Simulation summary

10 µm of hexagonal (2H) carbon with a dopant density of 2×10¹⁵ cm⁻³ by DFT-PBEsol → energy above the binaries 22.8 meV per atom
InP (0.95 µm, 1e15 cm⁻³ doping) by DFT-PBEsol → energy above the binaries 0.0 meV per atom